## AlRu2Ti (P4/mmm)
DFT-r2SCAN results
density of states N(E) averaged over approximately EF ± 0.2 eV: 0.587 states/eV per atom
average Fermi velocity: 4.013 10⁵ m/s

## In2Sc3N5 (R-3m), under biaxial strain of -1.6% in the (0001) plane
DFT-PBEsol results
remark: doubtful: the differences between the cells may be largely numerical noise or rounding
hole effective mass mh* harmonically averaged over directions: 0.396 m_e